Task: estimate the r²SCAN ΔSCF on r²SCAN+rVV10 geometries result for a C atom (bonded to 3 H and O; one of 4 alike) of intact adsorbed Hf(OMe)4 on 4H-SiC(0001), with one OH on each top Si atom (coverage 1.02 per nm²) (remark: its lab check passed, but had no case like this; an idealized termination).
Answer: C 1s binding energy (referenced to the vacuum level of the adsorbate-free surface, calibrated to one measured line) 290.57 eV, C 1s core-level shift with respect to the substrate line 2.91 eV, initial-state component of the C 1s binding energy shift with respect to the substrate line 0.76 eV and final-state contribution to the C 1s core-level shift relative to the substrate peak 2.15 eV

Q: What does HSE06 on r²SCAN geometries give for the Cu interstitial at the (11-20) prismatic stacking fault in ZnO (zinc oxide) [P6_3mc, no. 186] (with a shift of 1/2[1-101], charge +1) (remark: not checked against measurements)?
A: The segregation energy at the lowest-energy site in the fault (negative = bound) is -1.595 eV.